First-principles data

| Formula | Symmetry | System | Theory | Remark | Result |
|---|---|---|---|---|---|
| amorphous In-Ga oxide (In:Ga = 2:1) | - | In atom (bonded to 6 O; 3.78 Å from the defect) at an O vacancy (charge 0; the missing O was bonded to 1 In and 2 Ga; nearest metals Ga at 1.7 Å, Ga at 2.0 Å, In at 2.4 Å, In at 2.9 Å and Ga at 3.7 Å) | r2SCAN | not checked against measurements; a learned potential made the glass; it may ionize in a larger cell; with the core hole its sign may differ | initial-state In 1s core-level shift (CLS) from the mean In binding energy in the defect-free film 0.64 eV; In 1s BE shift (initial state only, same atom, defective minus pristine) 0.05 eV |
| monoclinic HfO₂ | P2₁/c, monoclinic | nearest-neighbor W_Hf–S_O pair, charge 0, spin 1, on the O site with 3 Hf at a mean 2.08 Å, about C1 symmetry, nucleus: W with 6 O at 2.07 to 2.18 Å and 1 S at 2.28 Å, part of the defect and with the most spin | HSE06 | transition-metal guests' couplings missed their lab check; much of the isotropic part may be the PAW potential's error; the PAW potential made test molecules' isotropic parts too large; the orbital term is left out, and may be large; the isotropic part lacks core polarization; in a test radical the isotropic part was over 25% off the all-electron value | A_iso(¹⁸³W) -162 MHz |
| ZrHfO₄ | Pc, monoclinic | nearest-neighbor Y_Hf–W_Hf pair, polar orthorhombic phase, Hf and Zr in alternate (001) planes, charge 0, spin 1/2, about C1 symmetry, nucleus: Zr with 7 O at 2.03 to 2.27 Å, 3.49 Å from the atom with the most spin | r2SCAN on HSE06 geometries | hardly checked against measurements for such a metal; the isotropic part is numerically unsure by about 3 MHz; the isotropic part lacks core polarization; in a test radical the isotropic part was over 25% off the all-electron value | a_iso(⁹¹Zr) -7.48 MHz |
| orthorhombic MoN | Pnma, orthorhombic | vacancy-assisted rhodium migration, on the Mo site, paired with a V_Mo, axes b < c < a | RPBE on r2SCAN geometries | not checked against measurements; the perfect host can distort, which makes this less sure | vacancy–solute binding energy, positive for attraction 0.36 eV |
| GaN | - | nearest-neighbor Fᵢ–Ge_Ga pair, +1 charge state, S = 1/2, symmetry close to C1 | HSE06 | this charge is never the stable one | net unpaired spin on all fluorine atoms combined 0.07 electrons; net unpaired spin on all gallium atoms combined -0.01 electrons; net unpaired spin on all germanium atoms combined 0.00 electrons; net unpaired spin on all nitrogen atoms combined 0.94 electrons |
| amorphous In₂O₃ | - | In atom (bonded to 4 O; to 5 O without the defect; 2.30 Å from the defect) at an O vacancy (charge 0; the missing O was bonded to 4 In; nearest metals In at 1.9 Å, In at 2.1 Å, In at 2.3 Å, In at 2.8 Å and In at 3.9 Å) | HSE06 on r2SCAN geometries | such values missed their lab check, which had only other elements; a learned potential made the glass; the structure isn't a minimum in HSE06; it may ionize in a larger cell | C_Q (e²qQ/h) of ¹¹⁵In -240 MHz |
| a-InGaZnO (In:Ga:Zn = 3:2:1) | - | O atom (of those within 4 Å) whose 1s level changes most at an O vacancy holding one H (charge -1; with two electrons trapped on metals) | r2SCAN | such values missed their lab check; a learned potential made the glass; most sites may ionize in a larger cell; some sites include a lasting rearrangement of the glass; most sites are probably less stable than at charge +1 | ¹⁷O NQCC magnitude abs(C_Q), averaged over the 4 sites where it is bonded to 3 In 5.01 MHz; unsigned ¹⁷O QCC (C_Q), avg. of the 3 O(3 In, 1 Zn) sites 2.86 MHz; ⟨abs(C_Q)⟩ of ¹⁷O over 5 sites bonded to 1 In, 1 Ga and 1 Zn 4.72 MHz |
| atomic O adsorbed on the Al/Cu-terminated (001) surface of η2-CuAl (axis setting b < c < a) | - | lateral cell area: 1.23 nm² | optB88-vdW//rev-vdW-DF2 | not checked against measurements; the surface itself rearranges; at best metastable in rev-vdW-DF2; may be far too high, as forms that rebuild the surface were set aside | E_f per adsorbate at 10.6 nm⁻² (average, referenced to O₂(g)) -4.04 eV |
| the reaction CH3NH* → CH3* + NH* on Al-terminated NiAl(100) | - | - | r2SCAN+rVV10//rev-vdW-DF2 | the same calculation in rev-vdW-DF2 missed its lab check | intrinsic activation energy of the surface step, from the adsorbed reactant 2.31 eV |
| gaseous SeH(OtBu) | - | name: (tert-butoxo)hydridoselenium | binary-encounter-Bethe (BEB) theory on Hartree-Fock orbitals with an ωB97M-V threshold | this method missed its lab check | maximum total ionisation cross section by electron impact 16.0 Å² |
| the reaction Co(EtCp)2* → Co(EtCp)* + (EtCp)* on Si-terminated CoSi2(111) precovered with 6.1 Co per nm² | - | 1.49 nm² cell | rev-vdW-DF2 | this method missed its lab check on clean surfaces' barriers; the path may rise further; only an estimate, as no saddle converged | intrinsic activation energy of the surface step, from the adsorbed reactant 1.36 eV; saddle-point energy with respect to the gaseous reactant -0.74 eV |
| Cr_W in free-standing monolayer 2H-WTe₂ | - | - | r2SCAN+rVV10 | not checked against measurements | formation energy in the neutral charge state with bulk bcc Cr and bcc W as references 0.05 eV |
| reduced-density amorphous InGaZnO₄ (ρ = 4.75 g cm⁻³) | - | O atom (bonded to 1 In and 3 Zn; 2.73 Å from the defect) at two interstitial H from a split H2 (charge 0; as one H on metal and a hydroxyl; the metals nearest to either H are Zn at 1.9 Å, In at 1.9 Å, Ga at 2.4 Å, In at 2.5 Å and Zn at 3.2 Å) | HSE06 on r2SCAN geometries | such values missed their lab check; a learned potential made the glass; the sign means little, as η is near 1 | electric quadrupole coupling constant C_Q of the O-17 nucleus 1.61 MHz |
| GaMe3 adsorbed on GaAs(100)-(2×2), ending in As dimers with one H each | - | molecularly adsorbed at 0.78 per nm² | r2SCAN+rVV10 | not checked against measurements | adsorption energy, defined as E(adsorbate/surface) − E(surface) − E(free adsorbate) -0.79 eV |
| aqueous-phase scission of the silicon–oxygen bond in SiF₃-OSiH₃ (a molecular model for SiO₂) by the F⁻ ion | - | 2 added explicit waters, c(etchant) = 1 mol/L, along the associative path | ωB97M-V/SMD//B3LYP-D4 | this method missed its lab check | electronic energy ΔE of the first intermediate (an adduct) with the separated reactants as zero -110.2 kJ/mol; E_el(TS2, Si–O forming) − E_el(separated reactants) -93.4 kJ/mol; E_el(INT2, adduct) − E_el(separated reactants) -112.9 kJ/mol; electronic energy of TS3 (2 H transfers) relative to the separated reactants -68.1 kJ/mol; third-intermediate (adduct) electronic energy relative to the reactants at infinite separation -91.7 kJ/mol; E_el(TS4, Si–O cleavage) − E_el(separated reactants) -86.8 kJ/mol |
| non-crystalline In-Zn oxide of metal composition In:Zn = 5:1 | - | O atom (bonded to 3 In and 1 Zn; 3.41 Å from the defect) at an O vacancy holding two H (charge 0; as two H on metals; the missing O was bonded to 3 In; nearest metals In at 2.0 Å, In at 2.1 Å, In at 2.2 Å, In at 3.3 Å and Zn at 3.3 Å) | HSE06 on r2SCAN geometries | such values missed their lab check; a learned potential made the glass | electric quadrupole coupling constant C_Q of the O-17 nucleus 2.29 MHz |
| amorphous SiO2 with 4.1 OH per nm² | - | band of the scissor of CH2 bonded to C and N (mixed with the antisymmetric deformation of CH3 bonded to C; antisymmetric deformation of CH3 bonded to N; the lower in wavenumber of 2 such; one mode per cell) at the reacting site before the step O-H* + (O)2Hf(NEtMe)2* → (O)3Hf(NEtMe)* + HNEtMe (earlier: Hf(NEtMe)4 binds at O-H and loses NEtMe as HNEtMe, then the grafted group loses NEtMe as HNEtMe to another O-H), 1.5 nm² cell | r2SCAN+rVV10 | not checked against measurements; one small patch, and a learned potential made the glass | infrared intensity I_⊥ (per cell, field perpendicular to the surface plane) 0.2 km/mol |
| wurtzite GaN with 12.5% Ca and 12.5% Ge on the cation sublattice | - | no applied stress, one SQS realization with cell contents Ga₃₆Ca₆Ge₆N₄₈ | r2SCAN+rVV10 | - | average volume per cation 23.92 Å^3; lattice constant ratio (c/a) 1.615; average internal parameter u 0.3790 |
| cubic Al₃GaP₄ | P4̄3m, cubic | Pb_Ga, atomically ordered alloy | DD-RSH-CAM | - | Pb–P nearest-neighbour bond length for charge +1 2.56 Å; off-center displacement of Pb (charge state +1) 0.00 Å; Pb–P nearest-neighbour bond length for charge 0 2.64 Å; off-center displacement of Pb (charge state 0) 0.01 Å; Pb–P nearest-neighbour bond length for charge -1 2.72 Å; off-center displacement of Pb (charge state -1) 0.04 Å |
| tausonite (TiSrO₃) | - | Rh_Sr | r2SCAN | - | Rh–O nearest-neighbour bond length for charge 0 2.12 Å; off-center displacement of Rh (charge state 0) 0.94 Å; Rh–O nearest-neighbour bond length for charge -1 2.07 Å; off-center displacement of Rh (charge state -1) 1.61 Å |
| SiH3SiH2SiH2 adsorbed on Si-terminated MnP-type RhSi(011) (axes b < a < c) precovered with 4.4 PF3 per nm² | - | lateral cell area: 1.58 nm² | optB88-vdW//rev-vdW-DF2 | the same calculation in rev-vdW-DF2 missed its lab check on clean surfaces | ΔE_form (ref. SiH₄(g) and H₂(g)) -0.37 eV; ΔE_ads relative to the clean surface (positive = weaker adsorption) 1.16 eV |
| non-crystalline In-Zn oxide of metal composition In:Zn = 1:5 | - | O atom (bonded to 5 Zn; 3.83 Å from the defect) at interstitial H (charge +1; as a hydroxyl; nearest metals Zn at 2.4 Å, Zn at 2.6 Å, Zn at 2.6 Å, Zn at 2.8 Å and Zn at 2.9 Å) | LAK on r2SCAN geometries | such values missed their lab check; a learned potential made the glass; includes a lasting rearrangement of the glass | electric quadrupole coupling constant C_Q of the O-17 nucleus 1.26 MHz |
| rhombohedral Bi₃SbTe₆ | R3̄m, rhombohedral | Oᵢ, atomically ordered alloy | r2SCAN+rVV10 with HSE06 band edges | a charge may not be stable; a lower state may be missing; this method missed its lab check | upper limit of the stable charge-state range 0.00 e; minimum stable charge state -2 e |
| monoclinic HfO2(001) on amorphous SiO2 | - | Hf atom (bonded to 6 O at 2.03 to 2.24 Å and 1 Si at 3.08 Å; 2.1 Å from the defect's centre; 1.0 Å into the monoclinic HfO2 from the interface) at an O vacancy (charge 0; 0.6 Å into the amorphous SiO2 from the interface) in a stack | r2SCAN ΔSCF on HSE06 geometries | atoms' shifts narrowly missed their lab check; one small model of the interface; the frozen core made Hf's shifts 21% too large in test molecules | Hf 4f core-level shift relative to the mean binding energy inside the defect-free monoclinic HfO₂ 0.29 eV |